Computed values

We ran rev-vdW-DF2 on r2SCAN+rVV10 geometries on one Ne atom on free-standing graphene with a trivacancy (remark: r2SCAN+rVV10 missed its lab check on the few such cases measured; assumes that the spin changes freely; partly strain, at r2SCAN+rVV10's lattice constant) and found that its permeation barrier from the physisorbed state is 2.86 eV.

We ran r2SCAN on an O atom (bonded to 2 In, 1 Ga and 1 Zn; to 2 In and 1 Ga without the defect; 3.66 Å from the defect) at an O vacancy holding one H (charge -1; as H on metal; the missing O was bonded to 1 In and 3 Zn; nearest metals Zn at 1.7 Å, In at 1.8 Å, Zn at 2.2 Å, Zn at 2.5 Å and Zn at 3.5 Å) in amorphous In-Ga-Zn oxide (In:Ga:Zn = 1:1:2) (remark: not checked against measurements; a learned potential made the glass; it may ionize in a larger cell; metals trap two of the electrons, and in HSE06 such forms are almost never as stable as charge +1; without the cell's charged background, about 0.2 eV higher per unit of positive charge; with the core hole its sign may differ) and found that its initial-state contribution to the O 1s binding energy shift from the average over O atoms in the defect-free film is -0.24 eV and its initial-state ΔBE(O 1s) vs. the same atom without the defect is -0.16 eV.

When substitutional C on an O site with added H near the amorphous SiO2/amorphous InGaZnO4 interface (2.5 Å into the amorphous InGaZnO4 from interface 2) is calculated with HISS (remark: one site in one model; a metastable level in HSE06; the glass itself may hold the carrier; includes a wider rearrangement of the stack; an unsure charge correction; the same calculation in HSE06 missed its lab check), the ε(+3/+2) − E_VBM, a-InGaZnO4 is 3.24 eV.

We ran HSE06 ΔSCF on r2SCAN geometries on an O atom (neighbours Ga at 1.84 Å (which has 4 O), Ga at 1.86 Å (4 O), Ga at 1.89 Å (5 O)) in Ga-Zn-O in the amorphous phase (Ga:Zn at. ratio 2:1) (defect-free, quenched sample 3) (remark: not checked against measurements; a learned potential made the glass) and found that its O 1s core-level shift (CLS) from the mean O binding energy in the pristine film is 0.43 eV.

When a suspended 0.79 nm diameter [0001]-oriented nanowire of Ti in P6_3/mmc, hexagonal (13 atoms per repeat) is calculated with PBEsol on rescaled r2SCAN geometries (remark: this method missed its lab check on elements' work functions; partly reconstructed from the ideal cut), the electron work function is 3.46 eV.

We ran PBEsol on HSE06 geometries on a substitutional Ni impurity at the Y site in C-type Y2O3 (charge 0, spin 1/2, on the Y site with 6 O at a mean 2.28 Å, about Ci symmetry, nucleus: Y with 6 O at 2.24 to 2.33 Å, 3.96 Å from the atom with the most spin, mean of 2 alike) and found that its net spin within the atom's Voronoi cell is 0.000 electrons.

When Ru substituting for Al at the Σ7 (321)[-111] symmetric tilt grain boundary in CsCl-type NiAl (one solute atom per 0.92 nm²) is calculated with r2SCAN (remark: not checked against measurements), the Rice-Wang embrittlement energy per solute atom, signed negative for embrittlers and positive for cohesion enhancers, solute at its lowest-energy site on either fracture surface is 0.33 eV, the areal change in separation energy caused by the solute, for the most favorable site on either fracture surface is 0.06 J/m2 and the segregation energy at the free surface for the solute in its preferred site on either fracture surface, zero at a substitutional site in bulk NiAl (negative = segregates) is -0.29 eV.

When helium trapped by the ruthenium vacancy in RuSi in Pm-3m, cubic (He next to 8 Si and 6 Ru) is calculated with r2SCAN, the minimum He-Si distance is 2.45 Å, the minimum He-Ru distance is 2.93 Å and the He–vacancy distance (vacancy on the nearest ideal Ru site) is 0.00 Å.

When the reaction HBr(g) → Br(surface) + 1/2 H2(g) on initially bare Ru(10-10), after adsorbing 1.1 Br per nm² (0.92 nm² cell) is calculated with RPBE//r2SCAN+rVV10 (remark: r2SCAN+rVV10 missed its lab check; r2SCAN+rVV10's magnetism here may be an artefact), the average ΔE of reaction over the coverage range from zero to the present coverage is -1.59 eV.

When Sn on Ga's site next to a vacancy of Ga in wurtzite GaN in P63mc (charge +1, spin 3/2, about Cs symmetry, nucleus: Sn with 4 N at 1.99 to 2.08 Å, part of the defect, 4.67 Å from the atom with the most spin) is calculated with PBEsol on HSE06 geometries (remark: the ground state is unsure; the isotropic part lacks core polarization), the Fermi contact term of the ¹¹⁹Sn hyperfine interaction is 31.0 MHz and the anisotropic part (A∥ − a)/2 of the ¹¹⁹Sn hyperfine interaction is 0.61 MHz.

We ran rev-vdW-DF2 on an ordered monolayer of the phosphonic acid C11H25O3P (R-PO(OH)2 → RPO3H* + ½ H2, R = undecyl) on bare Al(111) surface (4.15 molecules per nm², 2 per cell) (remark: not checked against measurements; a thicker slab binds a little more weakly) and found that its average reaction energy per adsorbate (uncoated surface and gas as reference, negative = favourable) is -3.34 eV and its SAM formation energy per area vs the unfunctionalized surface and gas-phase precursor (favorable when negative) is -13.9 eV/nm².

We ran r2SCAN + T-matrix on a substitutional P impurity at the Ga site in monoclinic Ga2O3 (tetrahedral Ga site, charge +2) (remark: not checked against measurements; the defect's scattering is probably a little low; a charged defect's resonance can depend on the cell's size) and found that its first (lowest) phonon-scattering resonance frequency, from phase shifts, whether sharp or broad is 3.7 THz.

When the band of the Si-O stretch of OH bonded to Si and Sn (one mode per cell) at the reacting site after the step Sn-O-H* + HfCl4 → Sn-O-HfCl3* + HCl (earlier: SnCl4 binds at O-H and loses Cl as HCl, then H2O replaces the grafted group's Cl with OH, releasing HCl (three times)) on alpha-cristobalite SiO2 (101) surface carrying 4.9 × 10¹⁴ single silanols/cm² (1.6 nm² cell) is calculated with PBEsol (remark: not checked against measurements; the product may have lower forms; less sure, as it couples to atoms that were held), the surface-normal component of the infrared intensity per cell is 11 km/mol.

When the reaction Al(CH3CH(CH2)CH3)3* → Al(CH3CH(CH2)CH3)2* + CH3CH(CH2)CH3* on Al/Sc-terminated Al3Sc(111) precovered with 2.0 (MeCp) per nm² (2.03 nm² cell) is calculated with harmonic transition-state theory on r2SCAN+rVV10//rev-vdW-DF2 (remark: the same calculation in rev-vdW-DF2 missed its lab check on clean surfaces' barriers; the surface itself rearranges; any barrier to entering the layer is left out; may be too fast, as any rise to the separated fragments isn't counted), the log10 of the probability of reaction per impinging gas molecule at 300 °C, provided the layer does not block it is -0.1.

When Sr-doped antipolar orthorhombic Pbca Hf0.75Zr0.25O2 with 3.12% Sr on the cation sites and 1.56% charge-compensating O vacancies on the O sites (stress-free, one quasi-random Hf23Zr8SrO63 cell) is calculated with r2SCAN+rVV10, the average QTAIM atomic charge of Sr is 1.59 e, the average QTAIM atomic charge of Hf is 2.73 e, the average QTAIM atomic charge of Zr is 2.68 e and the average QTAIM atomic charge of O is -1.36 e.

When an O atom (neighbours Ga at 1.86 Å (which has 4 O), Zn at 1.86 Å (4 O), In at 2.18 Å (6 O)) in amorphous In-Ga-Zn oxide (In:Ga:Zn = 3:1:2) (defect-free, quenched sample 6, 1 eV broadening, energy scale calibrated to ZnO's measured peak) is calculated with r2SCAN with half a core hole (remark: not checked against measurements; a learned potential made the glass), the O K-edge XAS peak cross-section (1st of 4 peaks) is 1.22 Mb, the X-ray absorption cross-section σ at the 2nd of 4 O K-edge peaks is 0.94 Mb, the oxygen K-edge X-ray absorption cross section at peak 3 of 4 is 0.72 Mb and the oxygen K-edge X-ray absorption cross section at peak 4 of 4 is 0.43 Mb.

We ran r2SCAN + one-dimensional multiphonon theory with HSE06 coupling on the complex formed by a substitutional Ca impurity at the Hf site and an O vacancy in monoclinic HfO2 (on the O site with 3 Hf neighbours at a mean 2.08 Å, net spin 1 μB at charge -1 and 0 μB at charge -2, in a metastable form at charge -2) (remark: such values missed their lab check badly, and real capture can be far faster) and found that its electron-capture cross section of the -1 charge state at room temperature, direct multiphonon process is 9.2e-19 cm².

We ran r2SCAN+rVV10 on an orthorhombic (Pca2_1) HfO2(001) ferroelectric capacitor with W(110) electrodes at zero bias (8 cation planes thick, bcc W strained to fit the film, abrupt single-domain model, polarization counted from cubic fluorite, with 1/2 O removed and 1/2 N added for each outermost cation at its top interface, polarized away from the top interface, at the interface that the polarization points away from) (remark: not checked against measurements) and found that its maximum height of the film's O atoms above its outermost cation plane is 1.66 Å.

We ran HSE06 ΔSCF on r2SCAN geometries on a Zn atom (neighbours O at 1.96, 1.97 and 2.15 Å; H at 1.65 Å; nearest metal Zn at 2.80 Å; 1.65 Å from the defect) at an O vacancy holding one H (charge -1; as H on metal; the missing O was bonded to 4 Zn; nearest metals Zn at 1.6 Å, Zn at 1.8 Å, Zn at 2.1 Å, Zn at 2.3 Å and Zn at 3.1 Å) in Ga-Zn-O in the amorphous phase (Ga:Zn at. ratio 1:5) (remark: not checked against measurements; a learned potential made the glass; it may ionize in a larger cell; metals trap two of the electrons, and in HSE06 such forms are almost never as stable as charge +1; without the cell's charged background, about 0.2 eV higher per unit of positive charge) and found that its Zn 2p core-level shift (CLS) from the mean Zn binding energy in the pristine film is 0.28 eV.

We ran HSE06 on Na on Al's site in alpha-Al2O3 in R-3c (net spin 2 μB at charge +2 and 3 μB at charge +1, in a metastable form at charge +1) (remark: the spin is unsure; a lower electronic state was found; such values missed their lab check) and found that its relaxation energy in charge state +2, from the equilibrium geometry of charge state +1 is 1.06 eV, its Huang–Rhys factor on the q = +2 potential energy surface, starting from the q = +1 structure is 12, its effective vibrational energy ħΩ of the charge +2 state along the +2/+1 configuration coordinate is 81 meV, its relaxation energy in charge state +1, from the equilibrium geometry of charge state +2 is 4.94 eV, its Huang–Rhys factor on the q = +1 potential energy surface, starting from the q = +2 structure is 86 and its effective vibrational energy ħΩ of the charge +1 state along the +2/+1 configuration coordinate is 55 meV.

We ran rev-vdW-DF2 on Ag_3 on clean Ge(100)-p(2×2) with buckled dimers (lowest form found, unreacted with the surface) (remark: the same calculation in r2SCAN+rVV10 missed its lab check; may include a change of the surface itself) and found that its per-atom dissociation energy of the supported cluster into isolated adatoms is 0.18 eV.

We ran r2SCAN+rVV10//rev-vdW-DF2 on the reaction Rh(acac)(cod)* → Rh(acac)* + cod* on Rh(111) precovered with 5.7 NH per nm² (1.57 nm² cell, acac: acetylacetonate, cod: 1,5-cyclooctadiene) (remark: the same calculation in rev-vdW-DF2 missed its lab check on clean surfaces' barriers; any barrier to entering the layer is left out; only an estimate, as no saddle converged; the slab's lower magnetic state isn't used) and found that its E_TS relative to the gas-phase reactant is 0.40 eV.

When interstitial B in Ni2Si in Pnma (another low site, B next to 6 Ni and 3 Si, 1.30 Å from the nearest ideal Si site) is calculated with r2SCAN, the minimum B-Ni distance is 1.89 Å and the minimum B-Si distance is 1.96 Å.

When W–O bond cleavage in WO2(OH)-OWO2OH (a cluster model of WO3) by HCl in aqueous solution (3 further explicit waters, etchant at 1 mol/L, its parts already together, an alternative to the lowest path found, a path on which the metal first binds the new group) is calculated with LC-ωPBE-D3(BJ)/SMD//B3LYP-D4 (remark: this method missed its lab check; the metal has fewer neighbors than in many solids, so may react far more easily than its film; the metal may hold too few waters; ωB97M-V's barriers on metals are below measured ones; forms with a further bridge, which can be much lower, were left out), the largest free energy barrier at 25 °C measured from the reactants or any preceding minimum is 54.2 kJ/mol.